Q: What does DFT-PBEsol give for AsGa (-3% biaxial strain in the (001) plane, other dimensions held)?
A: The theoretical band gap E$_g$ is 0.8 eV.
Experimentally, unstrained AsGa (zincblende, F-43m) has a band gap of 1.43 eV.